Relaxed structures from a DFT study of interstitial Ca at the perfect 60° dislocation in Si (Fd-3m)

They can include metastable forms and reference structures, such as a clean host or a free molecule. Learned potentials proposed many of the starting structures, and made any amorphous part.

The defect in the dipole's cell (CaSi576, charge +2), relaxed in r2SCAN:
577
Lattice="18.2425 -18.9558 -1.0481 21.6862 18.9558 0.6063 0 0 15.3992" pbc="T T T"
Si 23.824 -0.396 -0.189
Si 25.969 0.456 -0.183
Si 17.622 -2.761 -0.061
Si 19.824 -16.201 0.008
Si 22.109 -15.406 0.021
Si 15.473 -3.597 0.006
Si 22.081 -3.565 -0.031
Si 24.284 -2.735 0.005
Si 15.492 -15.427 0.065
Si 15.639 -13.075 0.134
Si 22.269 -13.039 0.07
Si 24.543 -12.283 0.111
Si 17.846 -12.248 0.088
Si 17.888 -9.889 0.106
Si 24.581 -9.892 0.109
Si 20.099 -9.087 0.082
Si 13.498 -6.827 0.145
Si 20.041 -6.725 0.05
Si 26.811 -6.687 0.129
Si 15.64 -5.948 0.086
Si 22.253 -5.93 0.05
Si 11.298 -3.178 0.142
Si 13.542 -9.144 0.175
Si 26.837 -9.106 0.169
Si 29.077 -5.861 0.203
Si 29.002 -3.453 0.225
Si 11.342 -9.868 0.344
Si 10.892 -0.93 0.331
Si 31.623 -2.694 0.429
Si 32.238 -0.295 0.443
Si 9.128 -6.139 0.482
Si 38.803 -0.426 0.512
Si 34.525 0.407 0.507
Si 6.913 -6.776 0.604
Si 9.144 -3.854 0.587
Si 34.956 2.744 0.731
Si 4.992 -2.745 0.755
Si 30.783 3.883 0.937
Si 33.03 6.783 0.884
Si 5.436 -0.411 0.968
Si 7.71 0.309 1.037
Si 1.151 0.412 0.972
Si 30.808 6.165 1.012
Si 8.4 2.617 1.132
Si 28.595 9.875 1.143
Si 29.051 0.925 1.181
Si 28.63 3.181 1.344
Si 10.842 3.283 1.341
Si 10.84 5.735 1.296
Si 26.43 6.835 1.346
Si 13.089 9.046 1.316
Si 26.395 9.151 1.312
Si 24.303 13.069 1.348
Si 17.677 5.908 1.432
Si 24.293 5.941 1.396
Si 13.094 6.622 1.36
Si 19.887 6.706 1.431
Si 19.839 9.069 1.4
Si 15.344 9.848 1.373
Si 22.048 9.876 1.376
Si 15.4 12.242 1.372
Si 22.099 12.235 1.394
Si 17.672 13.011 1.411
Si 24.461 15.42 1.417
Si 15.622 2.721 1.494
Si 22.305 2.749 1.542
Si 17.829 3.543 1.514
Si 24.453 3.588 1.479
Si 17.849 15.377 1.464
Si 20.131 16.187 1.474
Si 13.974 -0.459 1.673
Si 20.539 -0.414 1.723
Si 16.113 0.386 1.662
Si 22.717 0.408 1.733
Si 27.186 -0.297 1.758
Si 18.761 -15.398 1.945
Si 18.746 -3.57 1.881
Si 14.374 -2.808 1.926
Si 20.928 -2.761 1.873
Si 16.525 -16.234 1.97
Si 18.929 -13.038 2.002
Si 21.167 -12.241 1.997
Si 21.214 -9.874 2.007
Si 16.796 -9.096 2.037
Si 23.452 -9.089 2.024
Si 16.734 -6.744 2.012
Si 23.407 -6.71 1.988
Si 18.918 -5.929 1.968
Si 25.641 -5.899 2.03
Si 12.362 -3.905 2.046
Si 25.511 -3.514 1.956
Si 27.744 -2.62 2.043
Si 14.581 -12.256 2.068
Si 14.612 -9.92 2.096
Si 27.97 -9.936 2.115
Si 12.435 -6.187 2.123
Si 30.233 -6.655 2.159
Si 32.524 -5.909 2.247
Si 10.236 -9.156 2.307
Si 31.181 0.729 2.274
Si 10.229 -6.857 2.368
Si 32.699 -3.526 2.352
Si 35.028 -2.761 2.355
Si 35.506 -0.426 2.439
Si 8.126 -2.949 2.546
Si 37.778 0.385 2.452
Si 5.865 -5.959 2.553
Si 5.94 -3.634 2.648
Si 33.966 3.626 2.673
Si 10.846 -0.897 2.775
Si 31.763 2.951 2.776
Si 34.06 5.955 2.778
Si 2.193 -0.398 2.898
Si 4.48 0.405 2.936
Si 8.568 -0.668 2.959
Si 4.953 2.741 2.994
Si 29.711 6.847 2.987
Si 29.695 9.147 3.042
Si 7.3 3.46 3.06
Si 7.417 5.849 3.094
Si 27.548 6.059 3.244
Si 9.707 6.586 3.198
Si 11.964 9.873 3.228
Si 25.305 9.943 3.23
Si 12.149 2.621 3.322
Si 14.287 5.869 3.306
Si 16.521 6.684 3.344
Si 23.188 6.729 3.32
Si 16.485 9.064 3.309
Si 23.137 9.083 3.294
Si 18.723 9.853 3.325
Si 18.779 12.221 3.335
Si 25.345 12.267 3.261
Si 21.018 13.026 3.33
Si 25.554 2.797 3.418
Si 14.396 3.488 3.384
Si 21.172 3.557 3.448
Si 27.637 3.732 3.379
Si 21.006 5.915 3.362
Si 21.198 15.386 3.389
Si 23.439 16.221 3.37
Si 12.69 0.303 3.502
Si 18.991 2.745 3.461
Si 17.222 -0.426 3.628
Si 19.386 0.4 3.621
Si 23.922 -0.393 3.681
Si 26.089 0.488 3.687
Si 22.094 -3.56 3.818
Si 17.629 -2.768 3.796
Si 24.305 -2.742 3.847
Si 19.824 -16.197 3.859
Si 15.471 -15.428 3.902
Si 22.106 -15.396 3.87
Si 22.271 -13.031 3.92
Si 17.842 -12.251 3.935
Si 20.098 -9.087 3.93
Si 20.043 -6.723 3.897
Si 15.638 -5.956 3.941
Si 22.255 -5.927 3.899
Si 15.483 -3.602 3.851
Si 11.22 -2.997 3.856
Si 15.632 -13.074 3.972
Si 24.544 -12.272 3.958
Si 17.886 -9.891 3.955
Si 24.588 -9.881 3.957
Si 26.845 -9.087 4.017
Si 13.51 -6.87 4.049
Si 26.832 -6.663 3.974
Si 29.084 -5.779 4.038
Si 29.078 -3.33 3.996
Si 13.544 -9.18 4.054
Si 11.337 -9.899 4.198
Si 31.5 -2.635 4.199
Si 32.069 -0.302 4.211
Si 9.136 -6.093 4.32
Si 34.41 0.415 4.327
Si 6.922 -6.749 4.447
Si 9.135 -3.795 4.412
Si 38.81 -0.43 4.365
Si 5.019 -2.745 4.62
Si 34.929 2.739 4.563
Si 33.016 6.749 4.739
Si 1.137 0.419 4.815
Si 30.799 3.792 4.78
Si 5.537 -0.422 4.858
Si 30.802 6.092 4.865
Si 7.881 0.288 4.976
Si 8.433 2.623 4.993
Si 28.597 9.9 4.989
Si 26.421 6.863 5.134
Si 26.393 9.174 5.129
Si 10.857 3.291 5.2
Si 10.847 5.739 5.151
Si 24.295 5.944 5.239
Si 13.099 6.622 5.213
Si 13.092 9.043 5.171
Si 15.346 9.846 5.226
Si 22.049 9.876 5.227
Si 15.401 12.237 5.229
Si 22.101 12.236 5.246
Si 24.309 13.067 5.21
Si 15.611 2.721 5.342
Si 28.715 2.986 5.324
Si 24.444 3.589 5.33
Si 17.674 5.903 5.283
Si 19.886 6.703 5.284
Si 19.839 9.067 5.251
Si 17.672 13.008 5.263
Si 17.856 15.373 5.322
Si 24.478 15.42 5.28
Si 20.132 16.184 5.325
Si 22.298 2.753 5.385
Si 17.826 3.536 5.364
Si 13.844 -0.504 5.496
Si 16.011 0.374 5.496
Si 22.71 0.41 5.548
Si 20.548 -0.416 5.556
Si 18.752 -3.575 5.733
Si 20.932 -2.763 5.719
Si 27.247 -0.323 5.679
Si 16.509 -16.231 5.811
Si 18.753 -15.401 5.794
Si 21.165 -12.243 5.847
Si 23.409 -6.712 5.836
Si 18.925 -5.932 5.818
Si 12.289 -3.737 5.809
Si 25.532 -3.517 5.796
Si 14.375 -2.812 5.763
Si 18.924 -13.041 5.851
Si 14.595 -12.272 5.922
Si 21.213 -9.875 5.856
Si 16.8 -9.095 5.887
Si 23.452 -9.091 5.873
Si 16.742 -6.742 5.862
Si 12.386 -6.062 5.938
Si 25.644 -5.899 5.876
Si 27.779 -2.644 5.864
Si 14.628 -9.947 5.955
Si 27.973 -9.926 5.961
Si 30.23 -6.627 5.986
Si 10.239 -9.141 6.145
Si 32.517 -5.879 6.087
Si 32.649 -3.486 6.118
Si 10.22 -6.838 6.206
Si 34.995 -2.755 6.187
Si 35.47 -0.418 6.245
Si 31.368 0.662 6.221
Si 37.757 0.388 6.284
Si 5.881 -5.952 6.408
Si 8.187 -2.949 6.42
Si 29.089 0.883 6.399
Si 5.983 -3.624 6.513
Si 34.003 3.629 6.534
Si 31.817 2.942 6.638
Si 34.075 5.955 6.631
Si 2.171 -0.393 6.727
Si 4.441 0.418 6.745
Si 4.953 2.747 6.835
Si 29.706 6.855 6.815
Si 8.77 -0.725 6.916
Si 7.3 3.477 6.9
Si 7.418 5.862 6.938
Si 29.701 9.155 6.878
Si 9.707 6.597 7.046
Si 27.569 3.897 7.13
Si 27.502 6.18 7.058
Si 23.142 9.084 7.145
Si 11.962 9.893 7.071
Si 25.324 9.916 7.085
Si 25.362 12.252 7.114
Si 12.152 2.589 7.18
Si 14.393 3.476 7.237
Si 14.284 5.859 7.159
Si 21.014 5.914 7.213
Si 16.518 6.677 7.195
Si 23.197 6.731 7.168
Si 16.485 9.055 7.157
Si 18.721 9.85 7.175
Si 18.777 12.217 7.184
Si 21.014 13.023 7.179
Si 21.196 15.383 7.236
Si 23.428 16.226 7.213
Si 18.994 2.745 7.311
Si 25.559 2.795 7.253
Si 21.176 3.554 7.299
Si 17.219 -0.421 7.444
Si 12.754 0.276 7.424
Si 23.817 -0.404 7.515
Si 19.395 0.399 7.452
Si 25.954 0.444 7.501
Si 17.619 -2.763 7.636
Si 19.825 -16.2 7.707
Si 22.11 -15.403 7.72
Si 20.042 -6.726 7.748
Si 22.253 -5.93 7.746
Si 15.471 -3.598 7.705
Si 22.093 -3.566 7.662
Si 24.3 -2.742 7.677
Si 15.486 -15.429 7.764
Si 15.637 -13.078 7.832
Si 22.273 -13.036 7.769
Si 24.547 -12.276 7.81
Si 17.843 -12.249 7.787
Si 17.887 -9.891 7.805
Si 24.59 -9.882 7.807
Si 20.098 -9.088 7.78
Si 13.497 -6.83 7.844
Si 26.837 -6.66 7.818
Si 15.638 -5.95 7.785
Si 29.092 -3.32 7.836
Si 11.297 -3.178 7.841
Si 13.539 -9.148 7.873
Si 26.847 -9.085 7.866
Si 29.091 -5.772 7.882
Si 11.34 -9.875 8.041
Si 31.533 -2.628 8.028
Si 10.892 -0.93 8.03
Si 32.237 -0.323 8.135
Si 9.127 -6.139 8.181
Si 38.801 -0.425 8.207
Si 34.509 0.404 8.209
Si 6.912 -6.776 8.302
Si 9.143 -3.854 8.287
Si 34.952 2.738 8.425
Si 4.993 -2.744 8.455
Si 30.793 3.85 8.594
Si 33.025 6.776 8.577
Si 5.436 -0.41 8.667
Si 7.71 0.309 8.737
Si 1.15 0.414 8.671
Si 30.811 6.136 8.699
Si 29.037 0.916 8.843
Si 8.401 2.617 8.832
Si 28.594 9.875 8.837
Si 28.639 3.165 9.029
Si 10.842 3.283 9.041
Si 10.841 5.736 8.995
Si 26.431 6.829 9.03
Si 13.089 9.047 9.011
Si 26.395 9.146 9.005
Si 24.303 13.07 9.048
Si 17.678 5.907 9.132
Si 24.294 5.939 9.094
Si 13.094 6.622 9.058
Si 19.888 6.706 9.13
Si 19.839 9.068 9.099
Si 15.346 9.846 9.069
Si 22.048 9.876 9.075
Si 15.4 12.239 9.059
Si 22.099 12.235 9.093
Si 17.671 13.013 9.109
Si 17.855 15.381 9.147
Si 24.462 15.42 9.117
Si 15.622 2.72 9.194
Si 22.304 2.749 9.24
Si 17.829 3.542 9.214
Si 24.453 3.585 9.169
Si 20.134 16.187 9.169
Si 13.975 -0.459 9.373
Si 20.535 -0.414 9.425
Si 27.18 -0.296 9.448
Si 16.114 0.385 9.362
Si 22.711 0.407 9.429
Si 18.763 -15.397 9.644
Si 18.744 -3.571 9.576
Si 25.52 -3.514 9.631
Si 14.374 -2.808 9.625
Si 20.925 -2.762 9.56
Si 16.527 -16.234 9.666
Si 18.93 -13.038 9.7
Si 21.168 -12.24 9.695
Si 21.215 -9.874 9.704
Si 16.795 -9.097 9.735
Si 23.453 -9.088 9.72
Si 16.733 -6.744 9.71
Si 23.409 -6.71 9.682
Si 18.917 -5.93 9.665
Si 25.643 -5.897 9.715
Si 12.362 -3.906 9.746
Si 27.756 -2.617 9.676
Si 14.579 -12.257 9.765
Si 14.61 -9.921 9.794
Si 27.971 -9.933 9.808
Si 30.231 -6.642 9.823
Si 12.435 -6.187 9.821
Si 32.526 -5.916 9.934
Si 32.707 -3.536 9.89
Si 31.166 0.724 9.946
Si 10.236 -9.156 10.003
Si 35.03 -2.763 10.034
Si 10.229 -6.857 10.066
Si 35.512 -0.427 10.125
Si 8.126 -2.95 10.246
Si 37.781 0.385 10.152
Si 5.865 -5.96 10.251
Si 5.94 -3.634 10.348
Si 33.959 3.624 10.365
Si 10.846 -0.898 10.474
Si 31.756 2.945 10.46
Si 34.058 5.954 10.473
Si 2.193 -0.398 10.596
Si 4.481 0.405 10.636
Si 8.568 -0.668 10.658
Si 4.954 2.741 10.693
Si 29.712 6.845 10.667
Si 29.695 9.146 10.734
Si 7.3 3.461 10.758
Si 7.418 5.851 10.791
Si 27.544 6.073 10.937
Si 9.708 6.589 10.896
Si 11.963 9.882 10.917
Si 25.307 9.94 10.925
Si 12.149 2.62 11.021
Si 27.623 3.749 11.04
Si 14.287 5.869 11.004
Si 16.521 6.684 11.043
Si 23.188 6.729 11.017
Si 16.485 9.064 11.006
Si 23.137 9.083 10.993
Si 18.723 9.853 11.024
Si 18.779 12.221 11.031
Si 25.345 12.266 10.958
Si 21.018 13.026 11.029
Si 25.549 2.8 11.115
Si 14.396 3.488 11.083
Si 21.172 3.558 11.145
Si 21.006 5.916 11.062
Si 21.197 15.386 11.086
Si 23.438 16.221 11.07
Si 12.691 0.303 11.201
Si 18.991 2.746 11.161
Si 17.22 -0.425 11.329
Si 19.383 0.4 11.321
Si 23.917 -0.387 11.382
Si 26.089 0.489 11.372
Si 22.079 -3.563 11.507
Si 17.63 -2.767 11.493
Si 24.286 -2.739 11.508
Si 19.825 -16.197 11.558
Si 15.481 -15.422 11.6
Si 22.106 -15.397 11.569
Si 22.27 -13.032 11.618
Si 17.845 -12.248 11.633
Si 20.099 -9.087 11.627
Si 20.042 -6.723 11.594
Si 15.64 -5.955 11.64
Si 22.254 -5.929 11.592
Si 15.484 -3.601 11.55
Si 29.028 -3.389 11.632
Si 11.22 -2.997 11.555
Si 15.635 -13.068 11.67
Si 24.543 -12.275 11.657
Si 17.887 -9.889 11.653
Si 24.585 -9.884 11.654
Si 26.842 -9.096 11.714
Si 13.511 -6.867 11.748
Si 26.82 -6.674 11.662
Si 29.081 -5.819 11.725
Si 13.546 -9.176 11.752
Si 31.621 -2.695 11.787
Si 11.339 -9.892 11.896
Si 32.108 -0.261 11.874
Si 9.136 -6.094 12.019
Si 34.446 0.428 12.028
Si 6.922 -6.75 12.145
Si 9.136 -3.796 12.111
Si 38.814 -0.432 12.062
Si 5.018 -2.746 12.321
Si 34.937 2.757 12.256
Si 33.021 6.757 12.434
Si 1.14 0.419 12.515
Si 30.8 3.824 12.455
Si 5.537 -0.423 12.557
Si 30.801 6.12 12.557
Si 7.881 0.288 12.675
Si 8.433 2.623 12.692
Si 28.598 9.898 12.684
Si 10.847 5.739 12.849
Si 26.419 6.868 12.831
Si 26.392 9.178 12.827
Si 10.857 3.291 12.899
Si 24.294 5.948 12.938
Si 13.098 6.623 12.909
Si 13.091 9.046 12.863
Si 15.346 9.846 12.924
Si 22.049 9.876 12.926
Si 15.402 12.238 12.92
Si 22.101 12.236 12.945
Si 24.309 13.065 12.909
Si 15.611 2.721 13.041
Si 28.693 3.091 13.013
Si 24.442 3.593 13.026
Si 17.674 5.904 12.983
Si 19.886 6.703 12.983
Si 19.838 9.068 12.951
Si 17.673 13.005 12.961
Si 17.851 15.37 13.007
Si 24.476 15.419 12.98
Si 20.13 16.183 13.021
Si 22.297 2.756 13.084
Si 17.825 3.537 13.065
Si 13.843 -0.504 13.196
Si 16.009 0.374 13.197
Si 22.708 0.413 13.248
Si 20.546 -0.414 13.257
Si 18.752 -3.572 13.432
Si 20.932 -2.76 13.417
Si 27.258 -0.294 13.381
Si 16.513 -16.229 13.511
Si 18.756 -15.401 13.493
Si 21.164 -12.245 13.547
Si 23.395 -6.721 13.534
Si 18.928 -5.929 13.517
Si 12.29 -3.736 13.509
Si 25.418 -3.548 13.485
Si 14.377 -2.811 13.463
Si 27.65 -2.733 13.546
Si 18.924 -13.041 13.551
Si 14.609 -12.258 13.622
Si 21.209 -9.878 13.555
Si 16.805 -9.089 13.586
Si 23.448 -9.099 13.572
Si 16.745 -6.737 13.562
Si 12.387 -6.06 13.638
Si 25.634 -5.925 13.572
Si 14.633 -9.935 13.655
Si 27.97 -9.931 13.66
Si 30.229 -6.642 13.683
Si 10.241 -9.138 13.846
Si 32.519 -5.9 13.788
Si 32.682 -3.511 13.819
Ca 30.109 -1.51 13.771
Si 10.221 -6.836 13.906
Si 35.018 -2.757 13.889
Si 35.484 -0.42 13.947
Si 31.45 0.846 13.918
Si 37.769 0.388 13.984
Si 5.882 -5.954 14.107
Si 8.187 -2.949 14.12
Si 29.079 1.05 14.132
Si 5.984 -3.625 14.212
Si 34.044 3.663 14.233
Si 34.088 5.985 14.332
Si 2.172 -0.394 14.427
Si 4.441 0.416 14.445
Si 31.834 3.092 14.357
Si 4.952 2.746 14.535
Si 29.706 6.864 14.517
Si 8.77 -0.726 14.615
Si 7.3 3.475 14.599
Si 7.416 5.86 14.637
Si 29.701 9.163 14.578
Si 9.707 6.593 14.745
Si 27.496 6.21 14.767
Si 23.142 9.086 14.844
Si 11.962 9.881 14.769
Si 25.324 9.916 14.787
Si 25.363 12.252 14.814
Si 12.151 2.589 14.88
Si 14.392 3.478 14.937
Si 27.552 3.931 14.853
Si 14.283 5.862 14.857
Si 21.014 5.915 14.913
Si 16.517 6.679 14.895
Si 23.197 6.732 14.869
Si 16.483 9.059 14.858
Si 18.72 9.85 14.875
Si 18.777 12.217 14.884
Si 21.014 13.023 14.879
Si 21.19 15.382 14.936
Si 23.424 16.225 14.912
Si 18.994 2.746 15.01
Si 25.553 2.808 14.954
Si 21.177 3.555 15
Si 17.218 -0.42 15.145
Si 12.753 0.277 15.124
Si 19.394 0.399 15.153
